DFT results

With r²SCAN, we obtain for ScHfAl₆ (P4/mmm) a R at λ = 450 nm of 56 %, a R at λ = 550 nm of 56 %, a R at λ = 633 nm of 49 % and a R at λ = 650 nm of 48 %.